Calculations on SrZrSb [I4/mmm] with hybrid DFT (HSE06) yield a theoretical bandgap energy of 0.0 eV.
Calculations on CuIrZr [Cmcm, No. 63] (P = 5 GPa) with SevenNet-0 (machine-learned potential) yield a lowest optical-branch frequency at the BZ center (negative for an imaginary mode) of 50.49 1/cm.